DFT results

Cr2TiTe2Se2 in Cm, #8, ε = -1.5% along [100], all other strain components zero
functional: DFT (PBEsol)
near-Fermi-level density of states (DOS, window half-width ≈ 0.2 eV): 0.615 states/eV per atom
spin polarisation of the electronic states near the Fermi level: 35.20 %
largest local spin magnetic moment μ_spin: 3.134 Bohr magnetons
strain energy per atom: 1.645 meV atom⁻¹
stress along the uniaxial loading direction (positive for tension): -1.644 GPa

Cd4HfSiO8 in P2/m, #10
functional: LAK
harmonic average of the effective mass of holes over crystal directions: 2.670 m_0